Simulation summary

Formula	Symmetry	Method	Volume [Å³ per atom]
La2FeO4	I4/mmm	PET-OMat-S (machine-learned potential)	14